| compound | case | theory | remark | r(Ti···Br) of the scissile bond in the transition structure [Å] | ν_imag of the transition state (magnitude, slab frozen) [cm⁻¹] | transition-state net Bader charge of the adsorbate [e] | zero-point vibrational energy correction to the forward reaction barrier [eV] |
|---|---|---|---|---|---|---|---|
| dissociation of TiBr₄* into TiBr₃* and Br* on the Si-terminated C54 TiSi₂(111) surface precovered with 17.6 H atoms/nm² | slab area 1.36 × 10⁻¹⁴ cm² per cell | rev-vdW-DF2 | the layer has a lower arrangement that the search missed; the surface itself rearranges; the search may have missed a lower arrangement of the layer; may include a further rebuilding of the surface | 2.82 | 12 | -0.32 | -0.01 |
| reaction TiBr4* → TiBr3* + Br* on Al-terminated γ-TiAl(110) precovered with 6.6 C2H5 per nm² | slab area 1.37 × 10⁻¹⁴ cm² per cell | rev-vdW-DF2 | the barrier may be too high, as the path starts above the reactants' lowest state; the surface itself rearranges; the layer rearranges into a higher form than its reference, and a lower one may exist; may include a further rebuilding of the surface | 3.09 | 88 | -0.57 | -0.02 |